Computed values

Tl6PbBr8 in R-3 by r2SCAN+rVV10 shifted to the HSE06 gap => refractive index at 589 nm (E ⊥ c) 2.34, refractive index for 589 nm light polarised parallel to the c-axis 2.35
C2H6Br3InSe in Pnma, orthorhombic by r2SCAN+rVV10 shifted to the HSE06 gap => real part of the refractive index for E ∥ a at 589 nm 1.90, n_b(589 nm) 1.93, refractive index for 589 nm light polarised parallel to the c-axis 1.87
V3Mg2O8 in P6_3mc, hexagonal by r2SCAN+U shifted to the HSE06 gap => refractive index at 589 nm (E ⊥ c) 2.60, refractive index for 589 nm light polarised parallel to the c-axis 2.05
Li8SiO6 in P63cm by r2SCAN shifted to the HSE06 gap => refractive index at 589 nm (E ⊥ c) 1.60, refractive index for 589 nm light polarised parallel to the c-axis 1.61
C6H12BNO6 in C222_1, orthorhombic by r2SCAN+rVV10 shifted to the HSE06 gap => real part of the refractive index for E ∥ a at 589 nm 1.60, n_b(589 nm) 1.51, refractive index for 589 nm light polarised parallel to the c-axis 1.54
SbTeCl in P3m1, trigonal by r2SCAN+rVV10 shifted to the HSE06 gap => refractive index at 589 nm (E ⊥ c) 4.31, refractive index for 589 nm light polarised parallel to the c-axis 3.53
Ca2(O2)F2 in C2/m by r2SCAN shifted to the HSE06 gap => n_b(589 nm) 1.54, refractive index at 589 nm in a direction 45° from the a axis 1.57, refractive index (589 nm, 37° from c) 1.66
Na3Sr2MoO6 in C2/m by r2SCAN+U shifted to the HSE06 gap => refractive index (589 nm, 14° from c) 1.98, refractive index at 589 nm for light polarized at 49° to b 2.00, refractive index at 589 nm for light polarized at 43° to b 2.05
Ba4Ag4Si2Te9 in Pbam by r2SCAN+rVV10 shifted to the HSE06 gap => real part of the refractive index for E ∥ a at 589 nm 3.49, n_b(589 nm) 3.53, refractive index for 589 nm light polarised parallel to the c-axis 3.64
MgCa2F6 in P4_2/mnm, tetragonal by r2SCAN shifted to the HSE06 gap => refractive index at 589 nm (E ⊥ c) 1.40, refractive index for 589 nm light polarised parallel to the c-axis 1.42
NaAsBr4 in C2/c, monoclinic by r2SCAN+rVV10 shifted to the HSE06 gap => n_b(589 nm) 2.23, real part of the refractive index for E ∥ a at 589 nm 2.25, refractive index at 589 nm normal to the ab plane 2.43
KNaSnS2 in C2/m by r2SCAN+rVV10 shifted to the HSE06 gap => n(589 nm) for E ⊥ bc 2.27, n_b(589 nm) 2.41, refractive index for 589 nm light polarised parallel to the c-axis 2.49
Nb10SrSiO19 in P6_3, hexagonal by r2SCAN shifted to the HSE06 gap => refractive index at 589 nm (E ⊥ c) 3.25, refractive index for 589 nm light polarised parallel to the c-axis 2.88
DyLi3P2 in P-3m1, trigonal by r2SCAN shifted to the HSE06 gap => refractive index at 589 nm (E ⊥ c) 4.07, refractive index for 589 nm light polarised parallel to the c-axis 3.93
CuPO3F·2H2O in P2_1/c, monoclinic by r2SCAN+rVV10 shifted to the HSE06 gap => n (λ = 589 nm, E nearly ⊥ bc) 1.51, refractive index (589 nm, 7° from c) 1.58, n_b(589 nm) 1.59
PbRb2Cl4 in Pbam, orthorhombic by r2SCAN+rVV10 shifted to the HSE06 gap => real part of the refractive index for E ∥ a at 589 nm 1.77, n_b(589 nm) 1.79, refractive index for 589 nm light polarised parallel to the c-axis 1.80
LiTlAl2Br8 in P-3 by r2SCAN+rVV10 shifted to the HSE06 gap => refractive index at 589 nm (E ⊥ c) 1.91, refractive index for 589 nm light polarised parallel to the c-axis 1.90
SnTlS3 in P-1, triclinic by r2SCAN+rVV10 shifted to the HSE06 gap => refractive index at 589 nm for light polarized at 3° to b 2.67, n(589 nm) for E ⊥ bc 2.90, refractive index (589 nm, 23° from c) 3.11
Ca2AgBiSe4 in P2/m by r2SCAN shifted to the HSE06 gap + spin-orbit coupling => refractive index approximately perpendicular to (001) at a wavelength of 589 nm 3.17, n_b(589 nm) 3.44, refractive index at 589 nm in a direction 7° from the a axis 3.51
C13H9FN4O4 in P-1, triclinic by r2SCAN+rVV10 shifted to the HSE06 gap => refractive index at 589 nm for light polarized at 38° to b 1.52, refractive index (589 nm, 39° from c) 2.33, refractive index at 589 nm in a direction 27° from the a axis 3.08
TlAsO2 in Cc, monoclinic by r2SCAN+rVV10 shifted to the HSE06 gap => n(589 nm) for E ⊥ bc 2.24, n_b(589 nm) 2.30, refractive index for 589 nm light polarised parallel to the c-axis 2.35
ZnNiCoO9P2 in Pnma, orthorhombic by r2SCAN+U shifted to the HSE06 gap => real part of the refractive index for E ∥ a at 589 nm 2.61, n_b(589 nm) 3.56, refractive index for 589 nm light polarised parallel to the c-axis 2.63
Cs2HI in R-3m, rhombohedral by r2SCAN+rVV10 shifted to the HSE06 gap => refractive index at 589 nm (E ⊥ c) 1.74, refractive index for 589 nm light polarised parallel to the c-axis 1.77
Bi2PoO4Se in P4/mmm, tetragonal by r2SCAN shifted to the HSE06 gap + spin-orbit coupling => refractive index at 589 nm (E ⊥ c) 4.17, refractive index for 589 nm light polarised parallel to the c-axis 3.80
C13H15Cl2NO in P2_1, monoclinic by r2SCAN+rVV10 shifted to the HSE06 gap => refractive index at 589 nm in a direction 3° from the a axis 1.70, n_b(589 nm) 1.73, refractive index approximately perpendicular to (001) at a wavelength of 589 nm 1.78
Hg2Pt3O8 in R-3m by r2SCAN shifted to the HSE06 gap => refractive index at 589 nm (E ⊥ c) 2.71, refractive index for 589 nm light polarised parallel to the c-axis 2.68
Th2PuO6 in P-3m1 by r2SCAN shifted to the HSE06 gap => refractive index at 589 nm (E ⊥ c) 2.17, refractive index for 589 nm light polarised parallel to the c-axis 2.12
HfCe3Tl3S8 in R-3m, rhombohedral by r2SCAN+rVV10 shifted to the HSE06 gap => refractive index at 589 nm (E ⊥ c) 2.54, refractive index for 589 nm light polarised parallel to the c-axis 2.49
Hf2La2O7 in Cmc2_1, orthorhombic by r2SCAN shifted to the HSE06 gap => real part of the refractive index for E ∥ a at 589 nm 2.05, n_b(589 nm) 2.03, refractive index for 589 nm light polarised parallel to the c-axis 2.03
InBiCl6 in C2, monoclinic by r2SCAN+rVV10 shifted to the HSE06 gap => refractive index approximately perpendicular to (001) at a wavelength of 589 nm 1.97, refractive index at 589 nm in a direction 3° from the a axis 2.03, n_b(589 nm) 2.03
Sn2TiInCl8 in P-1, triclinic by r2SCAN+U+rVV10 shifted to the HSE06 gap => refractive index at 589 nm in a direction 26° from the a axis 2.10, refractive index at 589 nm for light polarized at 11° to b 2.12, refractive index (589 nm, 15° from c) 2.27
Rb2Mo2O7 in P-1 by r2SCAN shifted to the HSE06 gap => refractive index at 589 nm in a direction 39° from the a axis 1.86, refractive index at 589 nm for light polarized at 21° to b 1.96, refractive index at 589 nm in a direction 54° from the a axis 1.97